DFT results

When orthorhombic Sb2Se3 in Pnma is calculated with r²SCAN+rVV10, the net magnetic moment μ is 0.00 μB/atom.

We ran r²SCAN on Co2TaGe in P63/mmc, no. 194 and found that its net magnetic moment μ is 0.00 μB/atom.

When TiAg5Hg in P4/nmm, no. 129 is calculated with r²SCAN, the net magnetic moment μ is 0.00 μB/atom.

When Zr2SnO6 in Pc, no. 7 is calculated with r²SCAN+rVV10, the net magnetic moment μ is 0.00 μB/atom.

We ran r²SCAN on Gd2MoO5 in P2/m (remark: the magnetic order is undecided) and found that its net magnetic moment μ is 0.00 μB/atom.

We ran HSE06+D3 on Au2O3Se3S in P1, no. 1 and found that its net magnetic moment μ is 0.00 μB/atom.

We ran r²SCAN+U on BaNiTiO4 in P-1, no. 2 and found that its net magnetic moment μ is 0.00 μB/atom.

When AgMgCdInTe4 in I-4, no. 82 is calculated with r²SCAN+rVV10, the net magnetic moment μ is 0.00 μB/atom.

We ran r²SCAN+U on Ni3Sb2O8 in Cm and found that its net magnetic moment μ is 0.00 μB/atom.

We ran PBEsol on Hf5Nb3 in Immm and found that its net magnetic moment μ is 0.00 μB/atom.

We ran r²SCAN+rVV10 on Sn2(PO4)F in P4/nmm and found that its net magnetic moment μ is 0.00 μB/atom.

When AuIrO4 in C2/m, no. 12 is calculated with r²SCAN+rVV10 (remark: the magnetic order is undecided), the net magnetic moment μ is 0.06 μB/atom.

When Rh2TeO6 in P-31m is calculated with r²SCAN+rVV10, the net magnetic moment μ is 0.00 μB/atom.

When GaCrMoTe4 in C2/m is calculated with r²SCAN+rVV10 (remark: the magnetic order is undecided), the net magnetic moment μ is 0.00 μB/atom.

We ran r²SCAN+U on Ni3MnFe2O8 in Imma and found that its net magnetic moment μ is 0.00 μB/atom.

We ran r²SCAN+U on Sc2GaTiO6 in P1, no. 1 (remark: the magnetic order is undecided) and found that its net magnetic moment μ is 0.03 μB/atom.

We ran r²SCAN on Y4O5 in P2, no. 3 (remark: the magnetic order is undecided) and found that its net magnetic moment μ is 0.03 μB/atom.

We ran r²SCAN+rVV10 on ScB3S6 in P21/c, no. 14 and found that its net magnetic moment μ is 0.00 μB/atom.

When BiGeNbSe6 in C2/c is calculated with r²SCAN+rVV10, the net magnetic moment μ is 0.00 μB/atom.

When Y2MgSiO6 in P21/c, no. 14 is calculated with r²SCAN+U, the net magnetic moment μ is 0.00 μB/atom.

We ran r²SCAN on NaNbVI6 in P42/m and found that its net magnetic moment μ is 0.56 μB/atom.

We ran r²SCAN+rVV10 on PtOF2 in Pnnm and found that its net magnetic moment μ is 0.00 μB/atom.

When titanyl nitrate in C2/c, no. 15 is calculated with r²SCAN+rVV10, the net magnetic moment μ is 0.00 μB/atom.

When In10SnS14 in Pm, no. 6 is calculated with r²SCAN+rVV10, the net magnetic moment μ is 0.00 μB/atom.

When B20 MnSi in P213 is calculated with PBEsol, the net magnetic moment μ is 0.46 μB/atom. In the lab, it shows a saturation moment per atom of 0.2 μB (B20, spontaneous moment per Mn; helimagnetic in zero field).

When MgFeSnO4 in P4122, no. 91 is calculated with r²SCAN+U, the net magnetic moment μ is 0.00 μB/atom.

We ran r²SCAN on NiAs-type IrSn and found that its net magnetic moment μ is 0.00 μB/atom.

We ran r²SCAN on PdRuMoO6 in P1, no. 1 (remark: the magnetic order is undecided) and found that its net magnetic moment μ is 0.05 μB/atom.

When Sc3Ge2 in I-42d, no. 122 is calculated with r²SCAN (remark: the magnetic order is undecided), the net magnetic moment μ is 0.09 μB/atom.

When Bi2ScO6 in P-62m is calculated with r²SCAN, the net magnetic moment μ is 0.00 μB/atom.

We ran r²SCAN on Mo2FeBe2 in P4/mbm, no. 127 and found that its net magnetic moment μ is 0.00 μB/atom.

We ran r²SCAN on NbMnSb in F-43m, no. 216 and found that its net magnetic moment μ is 0.33 μB/atom.